| compound | symmetry | case | functional | remark | highest optical phonon frequency at Γ [1/cm] |
|---|---|---|---|---|---|
| MoIr5 | Cmmm | under 8 GPa pressure | PET-OMat-S (machine-learned potential) | without LO-TO splitting | 239 |
| BaSrBi2S5 | Cm | - | DFT (PBEsol) | without LO-TO splitting | 271 |
| LaLiSTe | R-3m | biaxial ε∥ = +1.5%, (10-10) plane | SevenNet-0 (machine-learned potential) | without LO-TO splitting | 267 |
| Ca2CdO3 | Immm | - | vdW-DF3-opt2 | without LO-TO splitting | 722 |
| RhPdCuAl | F-43m | - | HSE06 hybrid DFT | without LO-TO splitting | 278 |
| ZrCu5Ga | P4/mmm | - | DFT (PBEsol) | without LO-TO splitting | 247 |
| β-aluminum titanate | Cmcm | - | r2SCAN meta-GGA | without LO-TO splitting | 896 |
| HgCu2Bi | Pmmn | - | DFT (PBEsol) | without LO-TO splitting | 215 |
| Pb2CdI6 | P-31m | biaxial ε∥ = -2.25%, (0001) plane | PET-OMAD-S+D3(BJ) (machine-learned potential) | without LO-TO splitting | 131 |
| Ta3NbMo2 | P4/mmm | - | SevenNet-0 (machine-learned potential) | without LO-TO splitting | 157 |
| BaSn2S3 | I4/mmm | - | DFT (PBEsol) | without LO-TO splitting | 223 |
| Sr2CoRuFe2Si4 | C222 | - | DFT (PBEsol) | without LO-TO splitting | 420 |
| MgBePb2P4 | I-4 | - | PET-OMAD-S (machine-learned potential) | without LO-TO splitting | 555 |
| CaMn2P2 | P-3m1 | uniaxially strained by +1.5% along [0001], zero transverse strain | DFT (PBEsol) | without LO-TO splitting | 401 |
| BeCdGe2As4 | I-4 | - | r2SCAN meta-GGA | without LO-TO splitting | 470 |
| Mn2OsSn | F-43m | - | r2SCAN meta-GGA | doubtful; without LO-TO splitting | 232 |
| Ba2SnBiO6 | Fm-3m | - | MACE-MPA-0 (machine-learned potential) | without LO-TO splitting | 627 |
| In4N2PAs | I-4 | +3% (001) biaxial strain, out-of-plane dimension fixed | r2SCAN meta-GGA | without LO-TO splitting | 461 |
| CrRu5 | Cmmm | - | r2SCAN meta-GGA | without LO-TO splitting | 242 |
| Cu6In2N | Fm-3m | - | DFT-LDA | without LO-TO splitting | 417 |
| Ir2Cu2Pt | C2/m | - | DFT-LDA | without LO-TO splitting | 260 |
| RbAsCl3F | P1 | -4.5% biaxial strain in the (001) plane, other dimensions held | DFT (PBEsol) | without LO-TO splitting | 591 |
| ScCoIr2B2 | Cccm | - | r2SCAN meta-GGA | without LO-TO splitting | 833 |
| HgMg3SeTe3 | P3m1 | - | r2SCAN meta-GGA | without LO-TO splitting | 298 |